DFT results

formula, space group, system, theory, remark, result
(100) tetragonal SrNi2P2 surface, #139, 7.8 Å thick film, HSE06 hybrid DFT, -, DOS near EF (about ±0.2 eV) 0.398 states/eV per atom
(10-10) trigonal Li3NdBi2 surface, #164, 8.1 Å thick film, DFT (PBEsol), doubtful, DOS near EF (about ±0.2 eV) 0.768 states/eV per atom; degree of spin polarisation around EF 72.73 %
(110) monoclinic strontium mononitride surface, #12, 9.0 Å thick film, r2SCAN meta-GGA, -, DOS near EF (about ±0.2 eV) 0.773 states/eV per atom
(11-20) trigonal WMoCr surface, #156, 4.3 Å thick film, HSE06 hybrid DFT, doubtful, DOS near EF (about ±0.2 eV) 0.834 states/eV per atom